DFT results

| Compound | Symmetry | Theory | Density [g/cm3] | Signed distance to the hull of all other phases (positive above) [meV per atom] | Energy of cohesion [eV per atom] | Fermi-level density of states [per eV per atom] |
|---|---|---|---|---|---|---|
| CrNi4 | I4/m | r²SCAN | 8.81 | 45 | 4.37 | 1.38 |
| Ru2O5 | C2/c | r²SCAN | 6.33 | -4 | 4.86 | 0.05 |
| cubic LuCu5 | - | r²SCAN | 9.94 | 0 | 4.14 | 0.55 |
| Zr5TaN6 | C2/m | r²SCAN | 8.47 | 72 | 7.21 | 0.35 |